{"formula": "elementary step Al(C₂H₅)₂F* → Al(C₂H₅)₂* + F* at the Al/Rh-terminated (110) surface of RhAl", "xc": "rev-vdW-DF2", "remark": "this method puts whole depositions too far uphill", "reaction energy (each species adsorbed separately) [eV]": 0.83}
{"formula": "Mo-on-Mo(321) thermal ALD (precursor: Mo(N(CH₃)₂)4, reactant: N₂H₄)", "case": "doses: 10 Pa for 2 s then 100 Pa for 10 s, with 5 s purges", "xc": "a mean-field microkinetic model on RPBE//rev-vdW-DF2 (worse than guessing on published processes)", "remark": "this model missed its lab check; every site acts as a step edge in the model; the model has no sink for the precursor's carbon, so any that stays limits growth; saturation is unsure, as dense layers rebuild the surface; no growth of Mo, with solid Mo2C favoured; that may be false, as this functional puts deposition too far uphill", "net Mo growth per cycle (100 °C) [atoms/nm²]": 0.00, "net Mo growth per cycle (200 °C) [atoms/nm²]": 0.00, "net Mo growth per cycle (300 °C) [atoms/nm²]": 0.00, "net Mo growth per cycle (400 °C) [atoms/nm²]": 0.00}
{"formula": "monoclinic O₂Zr", "case": "Wᵢ center", "xc": "DD-RSH-CAM", "remark": "a lower state may be missing; spin-orbit coupling matters here, and is left out; less sure for a partly filled d or f shell; this method missed its lab check", "transition level above valence band (+1/0) [eV]": 5.02, "transition level below conduction band (+1/0) [eV]": 1.27}
{"formula": "polar Pca2₁ phase of Hf₀.₅Zr₀.₅O₂ with 12.5 cat.% Sm and compensating vacancies on 3.12% of O sites", "case": "cell and ions relaxed to zero stress, single Hf₁₄Zr₁₄Sm₄O₆₂ SQS cell, single-domain state, 1 along the long axis, 3 along P measured from the fluorite phase", "xc": "r2SCAN", "remark": "not checked against measurements; the polar phase is strongly distorted", "piezoelectric constant e31 [C/m²]": -0.15, "piezoelectric constant e32 [C/m²]": -0.53, "piezoelectric constant e15 [C/m²]": 0.19, "piezoelectric constant e24 [C/m²]": 0.79}
{"formula": "amorphous InGaZnO4 (cooled at 270 K/ps)", "case": "Ga atom (bonded to 4 O; 2.34 Å from the defect) at interstitial H (charge -1; as a hydroxyl; nearest metals Ga at 2.3 Å, Ga at 2.8 Å, In at 3.3 Å, In at 3.3 Å and In at 3.6 Å)", "xc": "r2SCAN", "remark": "such values missed their lab check; a learned potential made the glass; metals trap two of the electrons, and in HSE06 such forms are almost never as stable as charge +1", "quadrupole coupling C_Q of ⁷¹Ga [MHz]": 14.7, "field-gradient asymmetry η": 0.63}
{"formula": "Ti-alloyed polar Pca2₁ Hf₀.₅Zr₀.₅O₂ with Ti on 6.25% of cation sites", "case": "(001) film, 0% biaxial strain, Hf₁₅Zr₁₅Ti₂O₆₄ SQS cell, homogeneous polarization switching via Pbcm with O crossing the cation planes", "xc": "HSE06 on r²SCAN+rVV10 geometries", "remark": "not checked against measurements", "switching barrier [meV per formula unit]": 169.0}
{"formula": "reaction [Ag(H₂O)₅]⁺ + C₂H₃O₂⁻ ⇌ [Ag(C₂H₃O₂)(H₂O)₂] + 3 H₂O in aqueous solution", "case": "ligand, in any protonation state: acetate", "xc": "ωB97M-V/C-PCM//B3LYP-D4 with no outer waters", "remark": "the same calculation in ωB97M-V/SMD missed its lab check; a structure keeps a stray imaginary mode", "log10 of the binding constant at 25 °C": 6.2}
{"formula": "Be-doped rock-salt MgO (2 Be replacing Mg in 16 formula units)", "case": "single quasirandom P1 structure, (001) thin film at a biaxial misfit strain of +2%, pseudocubic lattice parameters a ≤ b", "xc": "LDA", "remark": "the same calculation in r2SCAN+rVV10 missed its lab check; r2SCAN+rVV10 missed a lab check of how strain shifts anatase's soft mode", "soft-mode frequency along a [cm-1]": 400, "soft-mode frequency along b [cm-1]": 377, "soft-mode frequency along c [cm-1]": 486, "soft-mode share of the ionic permittivity along a": 0.10, "soft-mode share of the ionic permittivity along b": 0.25, "soft-mode share of the ionic permittivity along c": 0.22}
{"formula": "zinc-blende SiGe", "sg": "F-43m", "case": "vacancy of Si next to interstitial H, an ordered alloy, in its lowest form at each charge", "xc": "r2SCAN", "remark": "not checked against measurements", "relaxation volume (charge +1, Fermi level at the valence band top) [Å³]": -2.6, "relaxation volume (charge +1, Fermi level at the conduction band bottom) [Å³]": -5.4, "slope of the formation energy with tensile biaxial strain in the (001) plane (charge +1, Fermi level at the valence band top) [meV/%]": 18, "slope of the formation energy with tensile strain under uniaxial stress along [110] (charge +1, Fermi level at the valence band top, minimum over orientations) [meV/%]": -38, "slope of the formation energy with tensile strain under uniaxial stress along [110] (charge +1, Fermi level at the valence band top, maximum over orientations) [meV/%]": 55}
{"formula": "diamond (C)", "case": "Ru_C center", "xc": "DD-RSH-CAM", "remark": "less sure for a partly filled d or f shell", "transition level above valence band (+1/0) [eV]": 0.28, "transition level below conduction band (+1/0) [eV]": 5.28, "transition level above valence band (0/-1) [eV]": 5.10, "transition level below conduction band (0/-1) [eV]": 0.46}
{"formula": "a-GaZnO (Ga:Zn = 5:1)", "case": "Zn atom (bonded to 5 O at 1.96 to 2.26 Å), undefected host, quenched structure no. 1", "xc": "r²SCAN with semicore states", "remark": "such values missed their lab check; a learned potential made the glass", "quadrupole coupling C_Q of ⁶⁷Zn [MHz]": 16.0}
{"formula": "TS(Zn(C₂H₅)₂ + Si₂H₆ → Zn(C₂H₅)(SiH₃) + SiH₃CH₂CH₃, gas-phase silylation)", "case": "on the singlet surface", "xc": "ωB97X-D3(BJ)", "magnitude of the imaginary frequency [cm-1]": 212, "Zn-Si distance (additional bond between the two reactants) [Å]": 2.42, "Zn-Si Mayer bond order (additional bond between the two reactants)": 0.42, "total Hirshfeld charge on the first reactant's atoms [e]": 0.10}
{"formula": "HF₂⁻-induced aluminum–nitrogen bond scission in [Al(OH)₃–NH₂]⁻(aq) (a molecular model of AlN under basic conditions)", "case": "3 extra explicit H2O, [etchant] = 1 M, incoming ligand coordinates to the metal first", "xc": "r²SCAN-D4/SMD//B3LYP-D4", "remark": "this method missed its lab check; continuum solvation is poor at so high a charge; includes the metal's uptake of water; the metal may hold too few waters", "Gibbs energy of the reactant complex relative to the separated reactants (25 °C) [kJ/mol]": -47.7, "Gibbs energy of the first transition state relative to the separated reactants (Al-F forms, 25 °C) [kJ/mol]": -34.2, "Gibbs energy of the intermediate relative to the separated reactants (with the bond whole and a new group other than water on the metal, 25 °C) [kJ/mol]": -84.1, "Gibbs energy of the second transition state relative to the separated reactants (Al-N breaks, 25 °C) [kJ/mol]": -70.8, "Gibbs energy of the product complex relative to the separated reactants (25 °C) [kJ/mol]": -85.7}
{"formula": "a-InGaZnO (In:Ga:Zn = 4:2:3)", "case": "O atom (bonded to 1 In and 2 Ga; 3.73 Å from the defect) at an O vacancy holding one H (charge -1; as H on metal; the missing O was bonded to 2 In and 2 Ga; nearest metals In at 1.5 Å, Zn at 1.7 Å, In at 2.3 Å, Ga at 2.8 Å and Ga at 3.7 Å)", "xc": "r2SCAN", "remark": "not checked against measurements; a learned potential made the glass; metals trap two of the electrons, and in HSE06 such forms are almost never as stable as charge +1; without the cell's charged background, about 0.2 eV higher per unit of positive charge; with the core hole its sign may differ", "initial-state O 1s binding-energy shift (relative to its element's mean in the defect-free film) [eV]": -0.54, "initial-state O 1s binding-energy shift (relative to the same atom without the defect) [eV]": -0.14}
{"formula": "amorphous Si₃N₄ surface with 4.3 NH₂ nm⁻² and 4.3 NH nm⁻²", "case": "reaction N-H* + Ru(acac)3 → N-Ru(acac)2* + Hacac (Ru(acac)3 = tris(acetylacetonato)ruthenium) at a full inhibitor layer of acetic acid (bound by AcOH + NH2* → C2H3O2* + NH3; 4.3 per nm²), less one molecule per cell,, 10 Pa gas pressure, 1.16 nm² cell", "xc": "transition-state theory on optB88-vdW//r²SCAN+rVV10", "remark": "not checked against measurements; from a constrained structure, not a true saddle; its edge-sharing tetrahedra may be unusually reactive; one patch of a glass that a learned potential made; the slab has a lower form; with estimated vibrations", "Arrhenius activation energy of the reaction from the adsorbed state (250 °C) [eV]": 2.66, "log10 of the rate constant of the reaction from the adsorbed state in s⁻¹ (250 °C)": -14.0, "log10 of the reaction probability per collision (250 °C)": -19.4}
{"formula": "Ru", "sg": "P63/mmc", "case": "interstitial Ru at the basal ⟨a⟩ edge dislocation, Burgers vector 1/3⟨11-20⟩, line along ⟨1-100⟩, glide plane (0001), one defect per 9.3 Å of line", "xc": "r²SCAN on PBEsol geometries", "remark": "this method missed its lab check in other metals; may not be converged with the cell's size", "binding energy to the dislocation (positive if they attract) [eV]": 7.96}